## gurimite (V2Ba3O8)
r2SCAN results
max. polar LO freq.: 935 cm^-1

## WCu3O6 [Pa-3]
r2SCAN results
averaged Cu self-IFC: 177 N/m
averaged W self-IFC: 727 N/m
averaged O self-IFC: 232 N/m